DFT results

We ran GGA-PBEsol on orthorhombic CaPdAg (Imma) and found that its formation energy is -0.51 eV/atom. When orthorhombic FePt2Mn (Pmmm) is calculated with PET-OMat-S (machine-learned potential) (remark: not the ground state), the formation energy is -0.28 eV/atom. When trigonal Ta4Cr2C3 (P3m1) is calculated with GGA-PBEsol, the formation energy is -0.42 eV/atom. We ran RPA@r²SCAN on Sc3Ru4Sb (R-3m) and found that its formation energy is -0.57 eV/atom. We ran GGA-PBEsol on orthorhombic Co3Pt5 (Cmmm) (ferromagnetic) and found that its formation energy is -0.06 eV/atom. We ran WC on Hg2Mg3S4Se (R3m) (remark: doubtful: it includes the strain energy of another functional's geometry) and found that its formation energy is -0.92 eV/atom. When orthorhombic ordered Sn0.2Ge0.8S (Immm) is calculated with HSE06 (remark: doubtful: it includes the strain energy of another functional's geometry), the formation energy is -0.14 eV/atom. We ran HSE06 on Hf3Co2Li3 (P-62m) (remark: doubtful: it includes the strain energy of another functional's geometry) and found that its formation energy is 0.09 eV/atom.